gaseous CH2NMe2, name: dimethylaminomethyl radical | ωB97M-V//ωB97X-D3(BJ) (remark: the ion is at best metastable) | adiabatic electron affinity EA_ad -0.33 eV
gaseous Co(CO)2(NO)(NCMe), name: (acetonitrile)dicarbonyl(nitrosyl)cobalt | B2GP-PLYP-D3(BJ)//ωB97X-D3(BJ) (remark: not checked against measurements; the ion is at best metastable) | adiabatic electron affinity EA_ad -0.44 eV | first VDE of the corresponding monoanion 0.31 eV
gaseous GaH2(NMe2), name: (dimethylamido)dihydridogallium | B2GP-PLYP-D3(BJ)//ωB97X-D3(BJ) (remark: not checked against measurements; the ion is at best metastable) | adiabatic electron affinity EA_ad -0.10 eV | first VDE of the corresponding monoanion 0.65 eV
gaseous SnCl3(NMe3), name: trichloro(trimethylamine)tin | ωB97M-V//ωB97X-D3(BJ) (remark: not checked against measurements) | adiabatic electron affinity EA_ad (anion fragments into a weakly bound complex) 3.33 eV
gaseous BBr2BBr | ωB97M-V//ωB97X-D3(BJ) (remark: not checked against measurements; a ground state's spin is unsure) | adiabatic electron affinity EA_ad 1.76 eV
gaseous Zr(vinyl)(OMe)3, name: trimethoxo(vinyl)zirconium | B2GP-PLYP-D3(BJ)//ωB97X-D3(BJ) (remark: not checked against measurements; the ion is at best metastable) | adiabatic electron affinity EA_ad -0.41 eV | first VDE of the corresponding monoanion 0.60 eV
gaseous Mo(NtBu)2Me, name: bis(tert-butylimido)(methyl)molybdenum | r²SCAN-D4//ωB97X-D3(BJ) (remark: not checked against measurements; a ground state's spin is unsure) | adiabatic electron affinity EA_ad 0.96 eV | first VDE of the corresponding monoanion 1.07 eV
gaseous SiF(NEtMe), name: (ethylmethylamido)fluorosilicon | ωB97M-V//ωB97X-D3(BJ) (remark: not checked against measurements; the ion is at best metastable) | adiabatic electron affinity EA_ad -0.37 eV